DFT results

Within r²SCAN, tin-119 Mössbauer spectra of monoclinic Ca5Ga2Sn5 (C2/m, #12) is found to have an average isomer shift relative to CaSnO3 or SnO2 of 2.11 mm/s. The 119Sn Mössbauer spectrum of MnNpSn2S5 (Cmc21) was studied in r2SCAN+rVV10, where its average isomer shift relative to CaSnO3 or SnO2 equals 3.55 mm/s. Tin-119 Mössbauer spectra of triclinic Mg3In6Sn2 (P1, #1) was studied in r²SCAN, where its average isomer shift relative to CaSnO3 or SnO2 equals 2.52 mm/s. Tin-119 Mössbauer spectra of monoclinic CaSn2S3 (P2_1/m, #11) was studied in r²SCAN, where its average isomer shift relative to CaSnO3 or SnO2 equals 3.62 mm/s. Tin-119 Mössbauer spectra of triclinic La4Fe2Sn5 (P-1, #2) was studied in r²SCAN, where its average isomer shift relative to CaSnO3 or SnO2 equals 1.93 mm/s. Tin-119 Mössbauer spectra of rhombohedral NaTlSn2I6 (R3, #146) was studied in r2SCAN+rVV10, where its average isomer shift relative to CaSnO3 or SnO2 equals 3.95 mm/s. Within r²SCAN, tin-119 Mössbauer spectra of tetragonal ordered BaMg2Sn1.5Ge0.5 (P-4m2, #115) is found to have an average isomer shift relative to CaSnO3 or SnO2 of 1.94 mm/s. Tin-119 Mössbauer spectra of tetragonal Sr2ZrPt4Sn3 (P-4m2, #115) was studied in r²SCAN, where its average isomer shift relative to CaSnO3 or SnO2 equals 1.58 mm/s.